Calculated properties

Compound	Space group	System	Method	Remark	Electron affinity (EA) [eV]
Al2Si2O7	-	(010) film, thickness t ≈ 12 Å (ordered-cell indices)	r2SCAN	-	2.4
Mo2S3Se	Pmc2_1	sheet, N = 3 layers	r²SCAN+D3(BJ)-ATM	doubtful	5.2
(100)-oriented MgBa2AsSb surface	Cmc2_1	4.7 Å thick film	SG4	-	1.3
francium thorium iodide Fr2ThI6	P-3m1	(10-10)-oriented surface, 7.3 Å thick film	PBEsol	-	2.4
magnesium cadmium mercury sulfide Mg2Cd2HgS5	Cm	(010)-oriented surface, 8.2 Å thick film	HSE06	-	3.8
α-AgVO3	C2/c	(001) surface, 5.3 Å film	HSE06	-	4.7
Janus SnSSe	P3m1	sheet, 5 layers	r²SCAN+D3(BJ)	doubtful	6.2
barium magnesium fluoride Ba2MgF6	I4/mmm	(100)-oriented surface, 8.0 Å thick film	optPBE-vdW	-	2.1